First-principles data

Q: What does optB88-vdW give for GeTeSe (space group No. 156) (remark: doubtful: it includes the strain energy of another functional's geometry)?
A: The excess enthalpy over a mechanical mixture of P-3m1 GeTe2 and P-3m1 GeSe2 is 36.31 meV per atom.